gaseous In(OMe) (name: methoxoindium) was studied in binary-encounter-Bethe (BEB) theory on Hartree-Fock orbitals with an ωB97M-V threshold (remark: this method missed its lab check), where its maximum total electron-impact ionization cross section equals 8.80 Å².

Re$_\text{i}$ diffusion in cubic nickel disilicide in Fm-3m was studied in RPBE on r2SCAN geometries (remark: not checked against measurements), where its 3D migration barrier equals 4.44 eV and its transition-state solution energy of Re, highest saddle, vs. elemental bulk Re equals 5.25 eV.